Computed values

zinc-blende gallium arsenide, pair made of a Sn-for-Ga substitution and a Ga vacancy (SnGa–VGa), charge -1, spin 1/2, about C1 symmetry, nucleus: As with 3 Ga at 2.42 to 2.45 Å, 3.66 Å from the atom with the most spin by PBEsol on HSE06 geometries (remark: probably depends on the cell's size; sensitive to the k-mesh; the isotropic part lacks core polarization; in a test radical the isotropic part was over 25% off the all-electron value) => isotropic ⁷⁵As hyperfine coupling a 63.0 MHz, axial ⁷⁵As hyperfine coupling b (A∥ = a + 2b) 14.2 MHz